We ran r2SCAN+rVV10 on BaLaAgSe<sub>3</sub> (Cmcm, no. 63) and found that its average Bader charge of Ag is 0.12 e, its average Bader charge of Ba is 1.47 e, its average Bader charge of La is 1.83 e and its average Bader charge of Se is -1.14 e.
We ran r2SCAN meta-GGA on ZrTa<sub>2</sub>P (Cmcm, no. 63) and found that its unscreened Drude plasma energy is 3.89 eV, its smallest principal value of unscreened ħω_p is 3.69 eV, its lowest plasmon energy is 20.32 eV, its total solar absorptance of an opaque surface is 45 %, its light transmittance τ<sub>v</sub> of a 10 nm layer is 23 % and its spectral width of the indefinite-permittivity range is 0.00 eV.
When Y<sub>6</sub>Mg<sub>5</sub>Sn (Cmmm, no. 65) is calculated with r2SCAN meta-GGA, the average Bader volume per Y atom is 22.4 Å³, the average Bader volume per Mg atom is 29.2 Å³ and the average Bader volume per Sn atom is 46.1 Å³.
We ran r2SCAN+rVV10 on C10H18Cu3N4O16P4 (P-1) and found that its hole effective mass at 18° from [101] is 5.6 m_e and its effective hole mass along a direction 5 degrees from the crystallographic b axis is 9.5 m_e.